the gas-phase protolysis MoH2Cl2 + H2 → MoH3Cl + HCl by CCSD(T)//ωB97X-D3(BJ) (remark: the same calculation in ωB97M-V missed its lab check on transition metals' reaction enthalpies) => 298 K reaction enthalpy 143.3 kJ mol⁻¹